monoclinic Ba6 Bi1 Br3 Sb2 in C2/m by r²SCAN => volume 43 Å³/atom
trigonal Cl6 Ru1 Zr1 in P31m by r²SCAN+rVV10 => energy of formation -1.6 eV/atom
tetragonal ordered Mo₀.₅W₀.₅O₂ in P4̄2₁m by PBEsol (remark: without LO-TO splitting) => top optical phonon 816 cm-1
tetragonal Cu1 In1 Ni2 in P4/mmm by PET-OMat-S (machine-learned potential) => energy of formation -0.1 eV/atom
monoclinic Pt1 S6 Se2 in C2/m by HSE06+D3(BJ) => highest zone-centre vibration of the computed cell 364.5 cm⁻¹
hexagonal In3 Ru2 Ti3 in P6̄2m by r²SCAN => phonon-limited resistivity at 300 K 77 μΩ cm
orthorhombic Ca1 Se1 Sn1 Te1 in Pmm2 by HSEsol => calculated band gap 0.5 eV
Ca4H5F3 in P-43m by LDA => mean electronic relative permittivity 3.352, long-wavelength refractive index (mean over directions) 1.831, birefringence (extraordinary less ordinary index) 0.000